crystal & space group & theory & result \\
\hline
KBa$_2$PCl$_2$ & P6$_3$/mmc & DFT-r2SCAN & net moment 0.00 μB/atom \\
WMo2O8 & C2/m & r2SCAN+U+rVV10 & shear modulus 34 GPa; Young's modulus 78 GPa \\